| Compound | Symmetry | Case | Method | Remark | Result |
|---|---|---|---|---|---|
| silver tetracyanoborate | P-43m | tellurium atom occupying a silver lattice site, 1 in every 4 substituted | GGA-PBEsol | - | net magnetic moment of the simulation cell (spin only) 1 Bohr magnetons; maximum site-projected spin moment 0.295 Bohr magnetons |
| Sr2LaSbO6 | P2_1/c | neutral missing strontium atom, 40-atom simulation cell | r²SCAN+rVV10 | - | net magnetic moment of the simulation cell (spin only) 2 Bohr magnetons; maximum site-projected spin moment 0.246 Bohr magnetons |
| MgMoO4 | C2/c | N substituting for O (2-fold site), 1 in 24 | rVV10 | - | net magnetic moment of the simulation cell (spin only) 1 Bohr magnetons; maximum site-projected spin moment 0.520 Bohr magnetons |
| silicon disulfide | - | gallium atom occupying a silicon lattice site in a sheet, with 6.25% gallium | r2SCAN meta-GGA | doubtful | net magnetic moment of the simulation cell (spin only) 1 Bohr magnetons |
| K2TeBr6 | P21/c | S substituting for Br (site 2 of 3), 1 in 24 | r²SCAN+D4 | - | net magnetic moment of the simulation cell (spin only) 1 Bohr magnetons; maximum site-projected spin moment 0.247 Bohr magnetons |
| PbMn2Br6 | - | iodine atom occupying a bromine lattice site (next to 3 Mn) in a sheet, 1 in every 18 substituted | r²SCAN+rVV10 | - | net magnetic moment of the simulation cell (spin only) 30 Bohr magnetons; maximum site-projected spin moment 4.627 Bohr magnetons |
| Cs4RhO4 | C2/m | P substituting for O, 1 in 16 | r²SCAN+rVV10 | - | net magnetic moment of the simulation cell (spin only) 9 Bohr magnetons; maximum site-projected spin moment 1.460 Bohr magnetons |
| MgMn2SnO6 | R3 | neutral missing manganese atom (site 1 of 2), 40-atom simulation cell | r²SCAN+rVV10 | - | net magnetic moment of the simulation cell (spin only) 25 Bohr magnetons; maximum site-projected spin moment 3.925 Bohr magnetons |
| zinc bromide | P4_2/nmc | copper atom occupying a zinc lattice site, 1 in every 8 substituted | r²SCAN+D3(BJ) | - | net magnetic moment of the simulation cell (spin only) 1 Bohr magnetons; maximum site-projected spin moment 0.459 Bohr magnetons |
| 2H ε-gallium selenide | - | boron atom occupying a selenium lattice site (site 1 of 2), 1 in every 16 substituted | r²SCAN+D3(BJ) | doubtful | net magnetic moment of the simulation cell (spin only) 1 Bohr magnetons |
| triclinic bismuth tantalate | - | carbon atom occupying an oxygen lattice site (site 8 of 8), 1 in every 16 substituted | GGA-PBEsol | - | net magnetic moment of the simulation cell (spin only) 2 Bohr magnetons; maximum site-projected spin moment 1.075 Bohr magnetons |
| CsAsH2 | Cm | neutral Cs vacancy, 48-atom cell | HSE06 hybrid DFT | - | net magnetic moment of the simulation cell (spin only) 1 Bohr magnetons |